{"compound": "the gas-phase dissociative electron attachment e⁻ + Ni(OH)(iPr-amd) → Ni(OH) + iPr-amd⁻", "system": "iPr-amd: N,N'-diisopropylacetamidinato", "method": "B2GP-PLYP-D3(BJ)//ωB97X-D3(BJ)", "remark": "not checked against measurements; spin-contaminated; an electronic state is unsure", "thermochemical threshold at 0 K [eV]": 2.32}
{"compound": "wurtzite AlN", "space_group": "P6_3mc, #186", "system": "O atom occupying a N lattice site, total magnetization (μB): 1 for q = 0, 0 for q = -1", "method": "DD-r2SCAN", "remark": "one charge is never the lowest (negative U); one vibration describes it poorly; such barriers missed their lab check, and real ones can be far lower", "Eb,n (classical, CC diagram, q = 0 before capture) [eV]": 0.10, "nonradiative electron capture barrier in the Marcus approximation, charge state 0 before capture [eV]": 0.04}
{"compound": "one Zr atom on free-standing monolayer 1T-PtSe2 with one Pt vacancy", "system": "where it lands from above, in a periodic sheet of 47 atoms", "method": "HSE06+rVV10 on r2SCAN+rVV10 geometries", "highest occupied level relative to vacuum on the atom side [eV]": -6.00, "energy of the lowest unoccupied state referenced to the atom-side vacuum level [eV]": -4.29}
{"compound": "wurtzite-structure AlN containing 16.7 at.% zinc and 16.7 at.% hafnium relative to total cations", "system": "+2% biaxially strained (0001) film, disorder represented by a single Al32Zn8Hf8N48 SQS, concerted polarization flip through the flat-layered hexagonal structure", "method": "PBEsol", "remark": "the same calculation in r2SCAN+rVV10 missed its lab check; real films switch at far lower fields", "intrinsic coercive field from max. dE/dP along the path, forward switching [MV/cm]": 17.3, "Ec (intrinsic, max. path slope, backward) [MV/cm]": 17.0}
{"compound": "substitutional P on the Si site with added H near the Si3N4/Si(001) interface", "system": "1.2 angstroms inside the silicon from interface 1", "method": "TASK", "remark": "one site in one model; a metastable level in HSE06; the same calculation in HSE06 missed its lab check", "E(+2/+1) − EV, with EV of Si [eV]": 0.09}
{"compound": "zinc-blende SiC", "system": "defect pair of a Si vacancy defect and a C-on-Si antisite defect, 3C polytype, charge -1, Cs symmetry, local vibrational mode: the highest of 3, mostly of atoms other than the defect's C, in a phonon gap", "method": "RPBE at r2SCAN's lattice", "remark": "its lab check passed, but had no case like this", "vibrational frequency in the harmonic approximation [cm⁻¹]": 708}
{"compound": "TiN(100) surface, no adsorbates or surface termination groups", "system": "reaction SiH2I2 → SiH2I* + I* (dissociative adsorption), 1.16 nm² surface cell", "method": "r2SCAN+rVV10", "remark": "not checked against measurements; its electronic state is in doubt", "precursor-state adsorption energy before reaction (negative = bound) [eV]": -2.57, "reaction energy with the separated reactants as the zero of energy, to the product [eV]": -2.54}
{"compound": "hydroxylated monoclinic ZrO2 (-111) facet with 4.5 μ-OH groups per nm²", "system": "C atom (bonded to 3 F and C; one of 2 alike) of intact adsorbed hexafluoroacetylacetone (enol), adsorbate coverage of 0.75 per nm²", "method": "r2SCAN ΔSCF on r2SCAN+rVV10 geometries", "remark": "not checked against measurements; at best metastable, as a reacted form is lower; a bond of the surface opens", "carbon 1s core-level shift relative to C bonded to 3 F and C in hexafluoroacetylacetone vapour, averaged over 2 such atoms [eV]": -2.07, "initial-state part of the C 1s shift (relative to C bonded to 3 F and C in gaseous Hhfac, a mean over 2 such atoms) [eV]": -0.94, "final-state (screening) part of the C 1s shift (relative to C bonded to 3 F and C in gaseous Hhfac, a mean over 2 such atoms) [eV]": -1.13}
{"compound": "In2O3 in the amorphous phase", "system": "O atom (bonded to 3 In; 2.69 Å from the defect) at an O vacancy with one H 2.5 Å away (charge -1; as H on metal; the missing O was bonded to 3 In; the metals nearest to the vacant site are In at 1.7 Å, In at 2.0 Å, In at 2.5 Å, In at 3.3 Å and In at 4.0 Å)", "method": "r2SCAN", "remark": "such values missed their lab check; a learned potential made the glass; it may ionize in a larger cell; metals trap two of the electrons, and in HSE06 such forms are almost never as stable as charge +1", "C_Q(¹⁷O) [MHz]": 3.76, "electric-field-gradient (EFG) asymmetry η": 0.52}
{"compound": "(2×1) reconstruction of clean Si(001)", "system": "band of the antisymmetric Ge-H stretch of GeH3 bonded to Ge (2 modes per cell) at the reacting site after the step GeH4(g) → GeH3* + H* (at neighbouring atoms of two dimers in one row (bare Ge and bare Ge)), cell area 2.4 nm²", "method": "r2SCAN+rVV10", "remark": "not checked against measurements; the product may have lower forms", "IIR per cell (E ⊥ surface) [km/mol]": 13}
{"compound": "defect complex of an oxygen vacancy and an added hydrogen atom near the a-HfO2/a-SiO2 heterointerface", "system": "5.5 Å into the a-SiO2 from interface 1", "method": "HSE06", "remark": "one site in one model", "net spin polarization N↑ − N↓ in charge state +1 [Bohr magnetons]": 0.00, "closest-neighbor bond length of the H atom, to Si, charge state +1 [Å]": 1.449, "IAO partial charge on H (charge state +1) [e]": -0.13}
{"compound": "product complex of the gas-phase ligand exchange Rh(C2H4)2(acac) + SiH3N(CH3)2 → Rh(N(CH3)2)(C2H4)2 + SiH3OC(CH3)(CHC(CH3)(O))", "system": "singlet; acac: acetylacetonate", "method": "ωB97M-V//ωB97X-D3(BJ)", "remark": "not checked against measurements", "ΔH(298 K) relative to separated reactants [kJ/mol]": -15.2}